{"formula": "OH-terminated α-cristobalite SiO2(101) bearing 4.9 single Si–OH groups per square nanometer", "case": "O atom (in C10H10LaO3; bonded to O and C; one of 2 alike) of the adsorbed product of the step O-La(C5H5)2* + O3 → O-La(C5H5)(C5H5O3)* (earlier: LaCp3 binds at O-H and loses Cp as CpH), 0.61 nm⁻² coverage", "xc": "r²SCAN+rVV10", "remark": "the product may have lower forms", "r(O-O) [Å]": 1.43, "d_O-C [Å]": 1.45, "z − z(top heavy atom of the adsorbate-free surface) [Å]": 1.8}